DFT results

r2SCAN meta-GGA gives K$_{2}$Ag$_{4}$Se$_{3}$ (potassium silver selenide) (space group C2/m, no. 12) a mean atoms-in-molecules (AIM) charge on K of 0.81 e, a mean atoms-in-molecules (AIM) charge on Ag of 0.23 e and a mean atoms-in-molecules (AIM) charge on Se of -0.85 e.

r2SCAN meta-GGA predicts that intermetallic YCoIn$_{4}$Ga (space group P4/mmm, no. 123) has a zz component of the Y electric-field-gradient tensor in its principal axis system of 0.26 ×10²¹ V/m², an EFG asymmetry parameter η at the Y site of 0.00, a zz component of the Co electric-field-gradient tensor in its principal axis system of 1.03 ×10²¹ V/m², an EFG asymmetry parameter η at the Co site of 0.00, a size of the Co NMR quadrupolar coupling C$_{Q}$ of 10.4 MHz and a frequency of the uppermost Co NQR line of 2.24 MHz.